1. IrLa5Se4 [I4/mmm, No. 139]: r²SCAN cell volume per atom 28.3 A^3/atom
2. B2MnNb2 [P4/mbm, No. 127]: r²SCAN cell volume per atom 11.5 A^3/atom